Calculated properties

[DFT (PBEsol)] Mn2Fe3Ga3 in Pmmm: formation energy per atom = -0.13 eV per atom
[HSE06 hybrid DFT] La2YCu3O6 in C2/m: calculated band gap Eg = 3.86 eV
[r2SCAN+D3(BJ)] C6H6N2O4S in Cc, [001]–[010] shear strain: +2.25% (remark: doubtful): mh* (harmonic average over directions) = 2.838 m₀
[PET-OMAD-S+D3(BJ) (machine-learned potential)] BiGaWO6 in P312: volume per atom = 12.4 Å^3/atom
[WC] CoNiP in P4/nmm (remark: doubtful: it includes the strain energy of another functional's geometry): formation energy per atom = -0.55 eV per atom
[DFT (PBEsol)] wurtzite HgS: formation energy per atom = -0.17 eV per atom; vs measured: HgS (phase not stated): formation enthalpy = -58.16 kJ/mol (298 K)
[DFT-LDA] Fe2NiAl3 in P4/mmm: electronic density of states near the Fermi level (within about 0.2 eV) = 0.831 states/eV per atom, spin polarization ratio near the Fermi energy = -38.23 %, largest atomic spin magnetic moment = 0.340 Bohr magnetons
[DFT (PBEsol)] MgTiF6 in P-31c, +3% strain along [0001], no Poisson relaxation: total energy per atom referenced to zero strain = 3.379 meV/atom, axial stress under uniaxial loading (tensile positive) = 2.934 GPa